DFT results

diamond cubic Si (space group Fd3̄m, #227), substitutional nitrogen paired with substitutional germanium, net magnetization 1 μB (q = 0), 0 μB (q = -1) by r2SCAN + one-dimensional multiphonon theory with HSE06 coupling (remark: such values missed their lab check badly, and real capture can be far faster) => direct multiphonon capture cross-section at 300 K (electron capture at charge 0) 3.2e-14 cm²
4H-SiC (space group P63mc), As on Si's site next to interstitial H, on the quasi-cubic site of Si, net spin 1 μB at charge +1 and 0 μB at charge 0, in a metastable form at charge 0 by HISS + one-dimensional multiphonon theory with HSE06 coupling (remark: one charge is never the lowest (negative U); other routes probably dominate; such values missed their lab check badly, and real capture can be far faster) => direct multiphonon capture cross-section at 300 K (electron capture at charge +1) 2.7e-20 cm²